Calculated properties

## MgZr3Rh4 (R-3m), (11-20) surface, 11.4 Å film
r2SCAN meta-GGA results
electronic DOS in a window of about ±0.2 eV centered on the Fermi energy: 0.499 states/eV per atom

## In3Ga2P2As3 (C2)
HSE06 hybrid DFT results
calculated electronic band gap: 0.98 eV

## BiS$_2$Sb$_3$Te$_4$ (Pm), 2D sheet, 2 layers
DFT-LDA results
calculated direct band gap: 0.496 eV

## Al$_3$InP$_2$Sb$_2$ (P3m1)
DFT (PBEsol) results
V/N: 25.9 Å³/atom

## AgBaF$_6$(010) (C2/m), 3.8 Å film
HSE06 hybrid DFT results
electronic DOS in a window of about ±0.2 eV centered on the Fermi energy: 0.296 states/eV per atom

## Pd8SbP2 (C2/m), (100) surface, 7.1 Å film
HSEsol results
calculated electronic band gap: 0.00 eV

## wolframite-type indium orthotantalate
DFT (PBEsol) results
average distance from Ta to its 6 nearest neighbors: 2.002 Å

## PbSeSnTe (P2/m), $\mathrm{Pb_{Sn}}^{0}$ defect, 32-atom cell
HSE06 hybrid DFT results
remark: doubtful: the cells may differ in a second way, such as a distortion that only some of them made, so their differences needn't come from the stated change
calculated widest DOS gap near the Fermi level E$_F$: 0.327 eV
calculated occupied-unoccupied gap: 0.327 eV

## Ag$_3$Au$_{12}$Cu (P4/mmm), $\mathrm{V_{Au}}^{0}$ defect (site 4 of 5), 32-atom cell
SOGGA11 results
electronic DOS in a window of about ±0.4 eV centered on the Fermi energy: 0.302 states/eV per atom

## BiSbSc$_2$(100) (Pbcm), 8.3 Å film
HISS results
ionization potential: 4.63 eV

## HfPd9Sn2 (P4/mmm), neutral Hf-on-Pd antisite (site 1 of 4), 24-atom cell
DFT (PBEsol) results
electronic DOS in a window of about ±0.4 eV centered on the Fermi energy: 0.429 states/eV per atom

## rhombohedral AlBiO$_3$, $\mathrm{Y_{Bi}}$ defect, 25% Y
LAK results
calculated widest DOS gap near the Fermi level E$_F$: 4.046 eV
calculated occupied-unoccupied gap: 4.046 eV

## BiGe$_2$HfO$_8$(100) (I$\bar{4}$m2), 6.8 Å film
HSE06 hybrid DFT results
remark: doubtful
work function: 7.21 eV

## PtPdTe2Se2 (Pc), (010) surface, 6.5 Å film
DFT (PBEsol) results
ionization potential: 4.95 eV

## Cl$_6$HgMnRb$_2$(100) (Fm$\bar{3}$m), 10.8 Å film
HSE06 hybrid DFT results
remark: not the ground state
calculated electronic band gap: 2.04 eV

## AuZr$_8$(101) (I4/mmm), 11.6 Å film
DFT (PBEsol) results
electronic DOS in a window of about ±0.2 eV centered on the Fermi energy: 1.385 states/eV per atom

## SSe$_2$Te$_2$Zn$_5$ (I$\bar{4}$m2)
r2SCAN+D4 results
hole eff. mass (directional harmonic avg.): 0.301 m₀

## S$_3$Te$_4$Zn$_7$ (Imm2), $\mathrm{V_{S}}^{0}$ defect (site 1 of 2), 28-atom cell, from the pure elements
r2SCAN meta-GGA results
E$_f$: 3.86 eV

## In$_2$MgSr$_3$ (P2/m)
r2SCAN meta-GGA results
B$_0$: 27 GPa

## MgY3N (R-3c), (10-10) surface, 7.9 Å film
r2SCAN meta-GGA results
work function: 2.87 eV

## HfCo2Ga5 (I4/mmm), (100) surface, 7.8 Å film
r2SCAN meta-GGA results
surface energy per unit area: 1.64 J/m^2

## AsGa$_6$In$_2$P$_3$Sb$_4$ (Fmm2)
DFT-LDA results
remark: doubtful: it includes the strain energy of another functional's geometry
mixing energy relative to InGa$_3$P$_2$Sb$_2$ and InGa$_3$As$_2$Sb$_2$ in the P$\bar{4}$m2 structure: 0.630 meV atom⁻¹

## AgCu$_8$Se$_6$ (R$\bar{3}$), $\mathrm{V_{Cu}}^{0}$ defect (7-fold site), 30-atom cell
DFT-LDA results
electronic DOS in a window of about ±0.4 eV centered on the Fermi energy: 0.591 states/eV per atom

## Cu$_2$NiPt (P4mm)
HSE06 hybrid DFT results
electronic DOS in a window of about ±0.4 eV centered on the Fermi energy: 0.332 states/eV per atom